Simulation summary

With DFT-HSE06, we obtain for Sr replacing Hf paired with a Cu interstitial in monoclinic hafnium oxide (P21/c) (charge +2, spin 1/2, about C1 symmetry, nucleus: Cu with 4 O at 1.81 to 1.83 Å and 2 Hf at 2.58 to 2.59 Å, part of the defect, 3.7 Å from the atom with the most spin) (remark: transition-metal guests' couplings missed their lab check) a ⁶³Cu isotropic hyperfine constant of -0.46 MHz and a dipolar ⁶³Cu hyperfine coupling A_dip (A∥ = A_iso + 2A_dip) of -0.28 MHz.